Computed values

crystal & space group & functional & result \\
\hline
orthorhombic MnNaSe4U & Imma & r²SCAN+rVV10 & volume 25.6 Å³ per atom \\
orthorhombic AgS2Te & Pmn2_1 & r²SCAN+rVV10 & bulk modulus 33 GPa \\
MnIr3 & Pmm2 & r2SCAN meta-GGA & states at the Fermi level per eV per atom of its element (Mn 3d) 0.38; states at the Fermi level per eV per atom of its element (Ir 5d) 0.72 \\
tetragonal AuPd3Si4Y2 & P-4m2 & r2SCAN meta-GGA & plasma frequency 5.21 eV; rms Fermi velocity 7.09 ×10⁵ m/s; resistivity times mean free path 13.3 ×10⁻¹⁶ Ω m²; lowest plasma frequency 4.64 eV; highest plasma frequency 6.20 eV; resistivity times mean free path along best axis 10.1 ×10⁻¹⁶ Ω m² \\
cubic Ni2OTi4 & Fd-3m & r2SCAN meta-GGA & absorption of a small sphere in water (400 to 700 nm) 10 μm²/μm³; absorption of a small sphere in water (700 to 1350 nm) 4.8 μm²/μm³ \\
orthorhombic GaLa4OSn & Cmcm & r2SCAN meta-GGA & formation energy -1.36 eV per atom \\
monoclinic Pd5Sn & C2/m & r2SCAN meta-GGA & interband ε2 (3 eV) 10; interband ε2 (5 eV) 5.9 \\
cubic Ge6Lu4Ru7 & Im-3m & r2SCAN meta-GGA & nearest neighbours (Ru–Ge) 2.57 Å; nearest neighbours (Lu–Ru) 2.91 Å \\